DFT results

At the WC level, monoclinic Cd₄ZnHgS₆ in Cm, No. 8 (remark: doubtful: it includes the strain energy of another functional's geometry) shows an energy of mixing ΔE_mix (reference states: Cd₂HgS₃ and Cd₂ZnS₃, both in space group Imm2) of 2.272 meV per atom.